Computed values

Formula	Symmetry	Case	Theory	Remark	Result	observed
WMo2S6	-	neutral antisite tungsten on the molybdenum sublattice in a sheet, 36-atom cell, from the pure elements	LDA	doubtful: it includes the strain energy of another functional's geometry	energy of formation 0.26 eV	-
(010) Ti2AlSi3 surface	Amm2	5.4 Å film	GGA-PBEsol	-	γ_surf 2.37 J/m^2	-
InTe	R3m	two-dimensional crystal, 3 layers	HSE06@PBE	doubtful	VBM depth below vacuum 5.01 eV	-
TaTi3Si4	Pmmm	neutral titanium vacancy (site 1 of 3), 32-atom cell	r²SCAN	-	electronic DOS in a window of about ±0.4 eV centered on the Fermi energy 0.535 states/eV per atom	-
(010) CsI3 surface	Pnma	10.2 Å film	PBE0@PBE	-	EA 3.28 eV	-
(010) ordered Ni2Ge0.5Si0.5 surface	Pmn21	5.0 Å film	r²SCAN	-	theoretical E_g 0.00 eV	-
Na8Tl2Cl3F5Br2	Pm	-	GGA-PBEsol	doubtful: the cell and its end members may not have kept one structure	ΔH_mix relative to Na4TlCl4Br (R-3m) and Na4TlF4Br (R-3m) 25.07 meV per atom	-
HfWN2	P-6m2	(11-20) surface, 4.4 Å film	GGA-PBE	-	workfunction 4.02 eV	-
RuCoNi	P3m1	-	GGA-PBEsol	-	frequency of the lowest Γ-point optical mode (negative values denote imaginary frequencies) 123.8 cm-1	-
cubic Laves phase ZrFe2	-	-	GGA-PBEsol	-	electronic DOS in a window of about ±0.4 eV centered on the Fermi energy 0.950 states/eV per atom; spin polarisation in the vicinity of the Fermi level -13.14 %; maximum site-projected spin moment 1.745 μ_B	ordered moment = 1.56 μB (MgCu2 type, for Fe)
Nb2Al5Ga	C222	-	MACE-MPA-0 (machine-learned potential)	-	bulk modulus B_0 160 GPa	-
ordered Hf0.5Zr0.5O2	P21/c	-	vdW-DF-cx	-	theoretical E_g 3.66 eV	-